Calculated properties

At the PBE level, Ag(100)|NiO|MgO at +1% strain shows a WF of 3.44 eV, a ΔE_ordering of 153 meV, a film force per unit width of 4.42 N/m and a work of separation of 0.815 J m-2.